* AlGaAs<sub>2</sub> (P-4m2, tetragonal): PBEsol atomic volume 22.8 Å³ per atom
* Na2CoGaO4 (P-3m1), at 15 GPa: MACE-MPA-0 (machine-learned potential) atomic volume 9.4 Å³ per atom
* AuGaO2 (P4mm): r²SCAN+rVV10 atomic volume 13.8 Å³ per atom
* W3Mo5N8 (P3m1), +2% biaxial strain in the (0001) plane: PBE (remark: doubtful: the average over energy may be far from the value at the Fermi level itself, and can even change the other way) density of states N(E) averaged over approximately E<sub>F</sub> ± 0.4 eV 0.389 states/eV per atom
* VTa<sub>3</sub>N<sub>4</sub>O<sub>4</sub> (Cm, monoclinic), -1.5% uniaxial strain along [010]: RPBE elastic strain energy 2.344 meV per atom, stress along the uniaxial loading direction (positive for tension) -3.683 GPa
* defect chalcopyrite zinc thiogallate (I-4, tetragonal), +1% uniaxial strain along [100], other dimensions held: PBEsol hole conductivity effective mass (directional harmonic mean) 0.568 m0, elastic strain energy 0.295 meV per atom, stress along the uniaxial loading direction (positive for tension) 0.704 GPa
* PdPtF<sub>8</sub> (C2, monoclinic), -0.5% uniaxial strain along [100]: HSE06@PBE theoretical smallest valence-to-conduction band gap at the same k-point 2.447 eV
* Zr<sub>2</sub>Mg<sub>3</sub>O<sub>7</sub> (Cmc2<sub>1</sub>, orthorhombic): rigid-ion Morse (force field) lowest Γ-point phonon frequency excluding acoustic modes (imaginary reported as negative) -25.07 1/cm
* Zr<sub>2</sub>SrBaO<sub>6</sub> (P4/mmm, tetragonal): MS2 average electron effective mass 0.51 m0
* AlGa<sub>2</sub>YN<sub>4</sub> (Pm, monoclinic), +1.6% uniaxial strain along [100]: PBEsol elastic strain energy 1.708 meV per atom, stress along the uniaxial loading direction (positive for tension) 2.899 GPa
* NbIr<sub>2</sub>RuO<sub>8</sub> (Cmm2, orthorhombic): LAK (remark: doubtful: it includes the strain energy of another functional's geometry) formation enthalpy -1.65 eV/atom
* NbTaN<sub>2</sub> (Imm2, orthorhombic), -3% biaxial strain in the (100) plane: PBEsol density of states N(E) averaged over approximately E<sub>F</sub> ± 0.2 eV 0.077 states/eV per atom, elastic strain energy 48.95 meV per atom, direction-averaged in-plane stress σ<sub>ip</sub> (positive for tension) -25.14 GPa
* VTa<sub>3</sub>O<sub>10</sub> (Pm, monoclinic), -1% uniaxial strain along [010]: PBE distance from oxygen to the furthest atom in its first coordination sphere 2.222 angstrom, mean transverse strain ε<sub>trans</sub> 0.300 %
* NiCoMn<sub>2</sub> (Pmmm, orthorhombic): PBE atomic volume 11.2 Å³ per atom
* silver cobalt oxide (R-3m, rhombohedral), +0.75% uniaxial strain along [0001]: r²SCAN (remark: without LO-TO splitting) highest Γ-point phonon frequency 656 1/cm
* NiFe<sub>3</sub>Li<sub>4</sub>O<sub>8</sub> (R-3m, rhombohedral), -3.6% biaxial strain in the (0001) plane: PBE magnetic moment 0.32 μ_B/atom